Simulation summary

Within PBEsol on HSE06 geometries, the B$_\text{Ga}$–V$_\text{Ga}$ pair in wurtzite GaN (P6$_{3}$mc) (charge -1, spin 1, about C1 symmetry, nucleus: Ga with 4 N at 1.92 to 1.95 Å, 3.98 Å from the atom with the most spin) (remark: the isotropic part lacks core polarization) is found to have an A$_{iso}$(⁶⁹Ga) of -37.8 MHz and a b(⁶⁹Ga) (axial hf term, A∥ = a + 2b) of 1.48 MHz.